DFT results

With HSE06-D3(BJ)//r2SCAN+rVV10 with a ωB97M-V cluster correction, we obtain for the etch step (*O)SiF3 + HF(g) + H2O(g) → *OH + H2O(g) + SiF4(g) (HF breaking the last Si-O back bond, with H2O as the proton's relay; once the site has reacted with 1 HF) on α-quartz SiO2(0001) surface with 9.7 F atoms/nm² (cell area 1.44 nm²) (remark: r2SCAN+rVV10 missed its lab check on barriers; a higher saddle may lie on the way; the saddle covers only a later part of the step) a forward barrier from the adsorbed state of 0.97 eV, a transition-state energy minus the sum of the isolated reactant energies of 0.30 eV and a max(E_later − E_earlier) over all pairs of states on the reaction pathway, desorption included of 1.02 eV.
With ωB97M-V//r2SCAN+rVV10 with a CCSD(T) cluster correction, we obtain for the etch step (*Si)2SiF2 + HF(g) → (*Si)SiF3 + *SiH (HF breaking the Si-Si back bond; once the site has reacted with 1 HF) on (111) surface of silicon with one H atop every top-layer Si atom (1.15 nm² supercell) (remark: r2SCAN+rVV10 missed its lab check on barriers) an activation energy Ea, referenced to the adsorbed state of 1.62 eV, a relative energy of the transition state, with the separated reactants as zero of 1.38 eV and a reverse reaction barrier of 2.65 eV.